First-principles data

According to r²SCAN, Sr2In2Ge3 (C2/m) (remark: metallic, and in good metals electrons carry most of the heat) has a B/G ratio of 1.66, a speed of longitudinal sound waves of 3.88 km/s, a shear-wave speed cs of 2.24 km/s, an average acoustic velocity of 2.49 km/s, a Debye temp. of 245 K and a minimum phonon thermal conductivity of 0.51 W/m·K.

At the r2SCAN+rVV10 level, CsScUSe5 (Cmcm) shows a stiffness coefficient c11 of 82.5 GPa, a stiffness coefficient c12 of 17.9 GPa, a stiffness coefficient c13 of 21.4 GPa, a stiffness coefficient c22 of 44.8 GPa, a stiffness coefficient c23 of 25.8 GPa and a stiffness coefficient c33 of 60.1 GPa.

According to r²SCAN, BaLaZrN3 (P2_1/m) has an electron effective mass of 0.91 m_e.

At the r²SCAN level, Mg2AgAl (Cmcm) shows a ħω_p of 5.52 eV, a vF,rms of 9.04 ×10⁵ m/s, a resistivity–mean free path product (ρλ) of 15.5 ×10⁻¹⁶ Ω m², a min. plasma freq. of 4.58 eV, a largest intraband plasma frequency of 6.10 eV and a ρλ along the most favorable axis of 13.0 ×10⁻¹⁶ Ω m².

According to r²SCAN, La3Ag4Zn4 (Immm) has an imaginary part of the interband dielectric function at 0.5 eV of 105, an imaginary part of the interband dielectric function at 0.75 eV of 70, an imaginary part of the interband dielectric function at 1 eV of 39, an imaginary part of the interband dielectric function at 1.25 eV of 24, an imaginary part of the interband dielectric function at 1.5 eV of 16 and an imaginary part of the interband dielectric function at 2 eV of 11.

According to r2SCAN+U, Ba2MnZrO6 (Fm-3m) has an electron effective mass of 1.50 m_e.

At the r²SCAN level, AgTaSe3 (Cmcm) shows a ⟨V_Bader⟩(Ag) of 21.8 Å³, a ⟨V_Bader⟩(Ta) of 13.2 Å³ and a ⟨V_Bader⟩(Se) of 24.0 Å³.

According to r²SCAN, RhPd2PtGa2 (Pmc2_1) has a lightness (L*) of 82, a CIELAB a* of 2, a CIELAB yellow-blue coordinate b* of 6 and a C* of 6.

According to r²SCAN, Ni9S8 (Fm-3m) has a stiffness coefficient c11 of 153 GPa, a stiffness coefficient c12 of 78.6 GPa and a stiffness coefficient c44 of 41.1 GPa.

According to HSE06, K3NaCu2H6 (P-3m1) has a calculated smallest valence-to-conduction band separation at the same k-point of 2.74 eV and a calculated band gap with SOC of 2.61 eV.

According to r²SCAN, Cr4ZnGeC2 (P-6m2) has a Cr-3d N(EF) per eV per Cr atom of 0.64, a Zn-3d N(EF) per eV per Zn atom of 0.008, a Ge-4s N(EF) per eV per Ge atom of 0.042, a Ge-4p N(EF) per eV per Ge atom of 0.41 and a C-2p N(EF) per eV per C atom of 0.088.

According to r2SCAN+rVV10, TlLaCdSe3 (Cmcm) has a number of 6s electrons per thallium atom in filled states of 1.9, a centre of gravity of the occupied Tl 6s states with respect to the top of the valence band of -4.25 eV, a number of 6p electrons per thallium atom in filled states of 0.9, a number of 5d electrons per lanthanum atom in filled states of 1.8, a number of 4f electrons per lanthanum atom in filled states of 0.2 and a centre of gravity of the occupied La 4f states with respect to the top of the valence band of -0.96 eV.

According to r2SCAN+rVV10, Y2OBr3 (C2/m) has an E above hull of 11 meV atom⁻¹, a cohesive energy of 5.26 eV/atom and a mass density of 4.78 g/cm^3.

At the r2SCAN+rVV10 level, CaSb2 (Cmcm) shows a shortest Sb–Sb bond length of 2.94 Å and a minimum Ca–Sb interatomic distance of 3.24 Å.

According to r²SCAN, FePd (Pmma) has an imaginary part of the interband dielectric function at 3 eV of 13 and an imaginary part of the interband dielectric function at 5 eV of 6.4.

At the r²SCAN level, Ca3ZnGe5O14 (P321) shows a ⟨q_Bader⟩(Ca) of 1.66 e, a ⟨q_Bader⟩(Zn) of 1.39 e, a ⟨q_Bader⟩(Ge) of 2.45 e and a ⟨q_Bader⟩(O) of -1.33 e.

According to r²SCAN, Li4GdSbO6 (C2) has a minimum Sb–O interatomic distance of 2.00 Å, a minimum Li–O interatomic distance of 2.01 Å and a minimum Gd–O interatomic distance of 2.27 Å.

According to r²SCAN, ScZr5 (Amm2) has a stiffness coefficient c11 of 148 GPa, a stiffness coefficient c12 of 51.1 GPa, a stiffness coefficient c13 of 61.6 GPa, a stiffness coefficient c22 of 154 GPa, a stiffness coefficient c23 of 54.3 GPa and a stiffness coefficient c33 of 150 GPa.

According to r²SCAN, Rb2Pt3ZrS6 (Fmmm) has a formation enthalpy of -1.2 eV/atom.

According to HSE06, CePa2O7 (R-3m) has a calculated electronic band gap of 2.9 eV.

At the r2SCAN+rVV10 level, CsTlZnBr4 (P2_1/m) shows a centre of gravity of the occupied Zn 3d states with respect to the top of the valence band of -5.67 eV, a number of 4p electrons per bromine atom in filled states of 5.6 and a centre of gravity of the occupied Br 4p states with respect to the top of the valence band of -1.49 eV.

At the r²SCAN level, Y5BS4 (I4/m) shows a number of 4d electrons per yttrium atom in filled states of 2.0, a number of 2p electrons per boron atom in filled states of 2.7, a band center ε_2p − EF of occupied B states of -1.44 eV, a number of 3p electrons per sulfur atom in filled states of 4.7 and a band center ε_3p − EF of occupied S states of -5.19 eV.

At the r²SCAN level, Ti3Pd12Al (P4/mmm) shows a ρλ product along the least favorable axis of 108 ×10⁻¹⁶ Ω m².

According to r²SCAN, TaMn2 (Fd-3m) has a density of states at the Fermi level with spin-orbit coupling of 0.88 per eV per atom and a cohesive energy with SOC of 4.72 eV/atom.